compound & symmetry & method & result \\
\hline
LiCuPtO4 & Imma & r²SCAN+U & resistivity times mean free path along worst axis 72.7 ×10⁻¹⁶ Ω m²; spin polarisation of current 100 % \\
Zr2NiPdAu2In2 & P-4m2, tetragonal & r2SCAN & resistivity times mean free path along worst axis 15.0 ×10⁻¹⁶ Ω m² \\
ScMgPd4Sn2 & R-3m & r2SCAN & resistivity times mean free path along worst axis 12.8 ×10⁻¹⁶ Ω m² \\
Ni7GeSb2P2 & I4/mmm, tetragonal & r2SCAN & resistivity times mean free path along worst axis 118 ×10⁻¹⁶ Ω m² \\